Relaxed structures from a DFT study of these cases:
- an O vacancy with added Cl near the interface of nitrided SiO2 on the polar faces of 4H-SiC
- an O vacancy near the interface of nitrided SiO2 on the polar faces of 4H-SiC

They can include metastable forms and reference structures, such as a clean host or a free molecule. Learned potentials proposed many of the starting structures, and made any amorphous part.

A periodic cell (C83ClH3N13O61Si122, net moment 1 μB), relaxed in HSE06:
283
Lattice="11.0972 0 0 -0.4268 11.089 0 -0.4669 -0.38 26.8402" pbc="T T T"
C 7.992 0.702 0.559
C 2.036 2.06 0.728
C 3.293 7.29 0.697
C 0.21 7.942 0.681
C 10.136 2.935 0.815
C 6.34 6.518 0.758
N 5.011 1.379 0.941
C 1.221 5.059 0.881
N 8.377 8.788 0.901
N 5.409 9.568 0.884
N 10.549 10.97 0.913
N 7.1 3.61 0.985
N 4.198 4.286 0.99
N 9.254 5.823 1.018
N 2.454 10.251 0.957
Si 9.735 1.132 1.325
Si 5.03 7.856 1.297
Si 1.996 8.55 1.337
Si 10.05 9.287 1.304
Si 7.107 10.009 1.27
Si 1.582 0.324 1.375
Si 6.686 1.905 1.365
Si 3.765 2.591 1.379
Si 0.771 3.332 1.439
Si 8.781 4.137 1.443
Si 5.847 4.779 1.449
Si 2.951 5.518 1.44
Si 8.051 7.077 1.411
Si 4.143 10.76 1.379
Si -0.156 6.25 1.477
C 9.686 1.137 3.223
C 4.995 7.779 3.206
C 1.994 8.501 3.232
C 10.129 9.242 3.214
C 7.132 10.034 3.193
C 1.581 0.383 3.259
C 6.713 1.862 3.251
C 3.716 2.596 3.269
C 0.749 3.338 3.302
C 8.835 4.092 3.307
C 5.859 4.834 3.311
C 2.886 5.57 3.303
C -0.117 6.293 3.325
C 7.98 7.061 3.283
C 4.144 10.739 3.26
Si 6.279 0.146 3.884
Si 3.289 0.875 3.898
Si 0.302 1.609 3.891
Si 8.41 2.358 3.895
Si 5.429 3.095 3.904
Si 2.457 3.835 3.918
Si 10.55 4.566 3.926
Si 7.56 5.334 3.925
Si 4.586 6.07 3.91
Si 1.593 6.793 3.912
Si 9.691 7.544 3.908
Si 6.7 8.304 3.863
Si 3.711 9.011 3.868
Si 0.724 9.743 3.877
Si 8.841 10.491 3.85
C 6.276 0.147 5.781
C 3.291 0.883 5.788
C 0.301 1.616 5.779
C 8.413 2.36 5.784
C 5.433 3.103 5.789
C 2.449 3.845 5.797
C 10.55 4.579 5.802
C 7.558 5.335 5.802
C 4.58 6.074 5.793
C 1.589 6.801 5.798
C 9.688 7.547 5.791
C 6.694 8.292 5.767
C 3.711 9.013 5.772
C 0.727 9.745 5.772
C 8.837 10.489 5.753
Si 1.582 0.38 6.396
Si 9.69 1.119 6.391
Si 6.708 1.87 6.413
Si 3.728 2.611 6.407
Si 0.738 3.346 6.404
Si 8.834 4.095 6.402
Si 5.852 4.836 6.415
Si 2.876 5.574 6.412
Si -0.127 6.315 6.405
Si 7.978 7.061 6.412
Si 4.994 7.795 6.413
Si 2.008 8.524 6.419
Si 10.118 9.268 6.407
Si 7.129 10.008 6.4
Si 4.141 10.739 6.408
C 1.583 0.38 8.274
C 9.689 1.119 8.267
C 6.705 1.878 8.3
C 3.732 2.62 8.283
C 0.737 3.352 8.281
C 8.827 4.105 8.272
C 5.845 4.839 8.299
C 2.877 5.579 8.288
C -0.133 6.326 8.278
C 7.978 7.062 8.302
C 4.99 7.793 8.303
C 2.005 8.527 8.315
C 10.118 9.276 8.299
C 7.125 10.008 8.29
C 4.138 10.741 8.302
Si -0.118 -0.089 8.93
Si 7.985 0.642 8.922
Si 4.994 1.381 8.928
Si 2.033 2.095 8.879
Si 10.094 2.854 8.856
Si 7.127 3.613 8.922
Si 4.143 4.344 8.939
Si 1.162 5.112 8.881
Si 9.267 5.825 8.92
Si 6.27 6.564 8.934
Si 3.286 7.296 8.948
Si 0.291 8.039 8.943
Si 8.411 8.789 8.929
Si 5.419 9.511 8.936
Si 2.428 10.252 8.947
C 2.043 2.088 10.739
C 10.091 2.859 10.702
C 1.162 5.129 10.742
C -0.115 -0.073 10.831
C 7.982 0.643 10.812
C 4.989 1.386 10.816
C 7.128 3.632 10.809
C 4.142 4.35 10.846
C 9.27 5.828 10.811
C 6.271 6.568 10.83
C 0.277 8.04 10.85
C 8.412 8.8 10.821
C 5.41 9.503 10.836
C 3.276 7.291 10.854
C 2.42 10.249 10.857
Si 0.731 3.355 11.136
Si 9.69 1.181 11.433
Si 6.711 1.903 11.415
Si 3.704 2.62 11.446
Si 8.862 4.08 11.416
Si 7.99 7.069 11.419
Si 7.116 10.019 11.433
Si 4.138 10.749 11.446
Si 1.583 0.417 11.492
Si 5.859 4.846 11.463
Si 2.84 5.563 11.478
Si -0.127 6.298 11.473
Si 4.981 7.773 11.483
Si 1.981 8.517 11.476
Si 10.116 9.305 11.462
C 0.73 3.35 12.861
C 6.632 1.907 13.292
C 8.92 4.132 13.338
C 7.995 7.09 13.287
C 7.108 10.04 13.323
C 4.137 10.732 13.34
C 9.757 1.172 13.36
C 3.681 2.638 13.356
C 5.901 4.857 13.382
C 2.821 5.528 13.415
C -0.129 6.282 13.428
C 4.963 7.745 13.408
C 1.963 8.51 13.364
C 10.11 9.334 13.375
C 1.593 0.44 13.482
Si 8.399 2.396 13.521
Si 6.254 0.19 13.917
Si 0.371 1.866 13.9
Si 2.211 3.764 13.868
Si -0.367 4.417 13.885
Si 7.655 5.37 13.912
Si 9.674 7.607 13.946
Si 6.695 8.292 13.95
Si 3.677 9.005 13.921
Si 8.802 10.568 13.93
Si 3.335 0.912 13.984
Si 5.403 3.159 13.979
Si 4.545 5.984 14.047
Si 1.563 6.758 14.069
Si 0.714 9.768 14.062
C 0.751 3.337 15.176
H 6.711 8.296 15.431
O 7.923 5.5 15.53
O 3.474 8.957 15.546
O 3.643 0.99 15.609
O 8.539 10.726 15.57
N 6.308 0.46 15.655
N 5.367 3.131 15.741
O 4.53 5.686 15.69
N 9.492 7.809 15.662
N 0.728 9.447 15.812
N 1.618 6.814 15.852
Si 7.868 0.558 16.325
Si 5.049 1.499 16.27
Cl 8.652 2.486 16.292
H 0.747 3.313 16.264
Si 2.12 8.454 16.287
Si 8.962 6.361 16.423
Si 4.992 4.51 16.731
O 10.327 5.473 16.683
Si -0.624 8.795 16.695
Si 0.59 6.269 17.159
O 6.102 5.19 17.706
O 8.193 6.799 17.749
O 0.02 7.694 17.711
O 3.918 3.919 17.842
O 2.576 8.45 17.818
O 9.772 9.7 17.843
O 7.711 0.303 17.859
O 4.908 1.517 17.886
Si 6.876 6.327 18.545
O 1.13 5.643 18.58
Si 3.998 2.568 18.751
O 5.964 7.637 18.814
O 0.287 0.629 18.861
O 2.522 1.956 18.975
Si 10.027 10.442 19.253
Si 7.587 0.206 19.442
Si 2.436 8.82 19.369
O 2.093 10.4 19.424
Si 1.73 0.716 19.6
O 5.965 10.238 19.686
O 7.459 5.718 19.912
Si 5.474 8.707 19.924
O 8.609 10.782 19.888
Si 0.664 6.337 20.013
O 7.444 1.674 20.101
O 10.132 6.153 20.123
O 1.377 7.807 20.065
O 3.878 8.644 20.058
O 4.628 2.752 20.219
O -0.335 9.78 20.575
Si 8.804 5.457 20.766
O 8.938 3.831 20.894
O 1.409 0.853 21.196
Si 7.922 2.64 21.329
O 6.104 8.264 21.337
O 1.194 5.637 21.381
Si 5.129 2.57 21.741
Si 0.215 10.652 21.85
O 6.555 3.327 21.875
O 5.444 1.036 22.18
O 8.548 6.109 22.213
O 7.584 10.304 22.188
O 8.62 1.739 22.478
Si 6.577 9.119 22.611
O 10.507 -0.02 22.782
O 3.999 3.091 22.752
O 1.273 9.904 22.819
Si 8.948 0.243 23.004
Si 1.296 5.758 22.985
O 2.329 6.905 23.45
O 5.326 9.799 23.357
O 1.849 4.349 23.514
Si 7.734 6.55 23.518
Si 5.288 0.232 23.577
O 7.347 8.106 23.558
O 6.403 5.646 23.686
O -0.09 6.086 23.738
O 3.726 0.216 23.896
Si 3.19 3.637 24.028
Si 2.046 10.346 24.178
O 8.591 -0.028 24.574
O 4.585 7.283 24.65
O 6.14 0.891 24.805
O 4.195 4.652 24.779
Si 5.289 5.833 24.831
O 8.65 6.446 24.819
Si 2.995 7.504 24.785
O 2.582 9.038 24.932
O 2.643 2.521 25.061
Si 10.15 6.016 25.109
O 1.52 0.114 25.151
O -0.046 2.126 25.224
O 8.298 2.343 25.351
Si 7.606 0.857 25.526
O 10.029 4.439 25.489
Si 1.434 1.638 25.694
Si 9.754 2.887 25.839
O 2.557 6.702 26.132
O -0.29 7.129 26.128
O 6.098 5.87 26.219
H 0.798 4.68 26.633
